| Formula | Symmetry | Theory | Result |
|---|---|---|---|
| Pd7S4 | #18 | r2SCAN | states at the Fermi level per eV per atom of its element (Pd 4d) 0.38; states at the Fermi level per eV per atom of its element (S 3p) 0.32 |
| GaTi4Se8 | #216 | r2SCAN | states at the Fermi level per eV per atom of its element (Ga 4s) 0.019; states at the Fermi level per eV per atom of its element (Ga 4p) 0.021; states at the Fermi level per eV per atom of its element (Ti 3d) 0.56; states at the Fermi level per eV per atom of its element (Se 4p) 0.035 |
| Zr3N | #167 | r2SCAN | states at the Fermi level per eV per atom of its element (Zr 4d) 0.88; states at the Fermi level per eV per atom of its element (N 2p) 0.13 |
| Mg4PdCu | #97 | r2SCAN | states at the Fermi level per eV per atom of its element (Pd 4d) 0.16; states at the Fermi level per eV per atom of its element (Cu 3d) 0.074 |
| CaScAl4 | F-43m | r2SCAN | states at the Fermi level per eV per atom of its element (Ca 3d) 0.47; states at the Fermi level per eV per atom of its element (Sc 3d) 1.19; states at the Fermi level per eV per atom of its element (Al 3p) 0.30 |
| BaPdPtAl | R3m | r2SCAN | states at the Fermi level per eV per atom of its element (Ba 5d) 0.39; states at the Fermi level per eV per atom of its element (Pd 4d) 0.15; states at the Fermi level per eV per atom of its element (Pt 5d) 0.16; states at the Fermi level per eV per atom of its element (Al 3p) 0.42 |
| Ca8Cu2Al | #12 | r2SCAN | states at the Fermi level per eV per atom of its element (Ca 3d) 0.49; states at the Fermi level per eV per atom of its element (Cu 3d) 0.034; states at the Fermi level per eV per atom of its element (Al 3p) 0.70 |
| Na2CaZnBi2 | #26 | r2SCAN+rVV10 | states at the Fermi level per eV per atom of its element (Ca 3d) 0.001; states at the Fermi level per eV per atom of its element (Zn 3d) 0.00; states at the Fermi level per eV per atom of its element (Bi 6s) 0.00; states at the Fermi level per eV per atom of its element (Bi 6p) 0.007 |